Simulation summary

Q: What does r²SCAN give for rhombohedral BaCuF [#166]?
A: The density ρ is 5.40 g/cc, the energy relative to competing phases is 103 meV/atom, the cohesive energy (E_coh) is 4.27 eV per atom and the density of states at the Fermi level is 0.26 per eV per atom.